MACE-MPA-0 (machine-learned potential) predicts that hexagonal Zn3Cs2N2Se [P6/mmm, #191] has a heat of formation of -0.14 eV per atom. PBE+U predicts that ErGd2Ni6Al9 [P6/mmm] has a cell parameter a of 9.032 angstrom and a c of 4.074 angstrom. SevenNet-l3i5+D3(BJ) (machine-learned potential) gives rhombohedral NaKO8I2 [R-3m, #166] a heat of formation of -0.78 eV per atom. DFT (r2SCAN) predicts that cubic Hg2ScAu [Fm-3m, #225] has an atomic volume of 19.9 Å³/atom.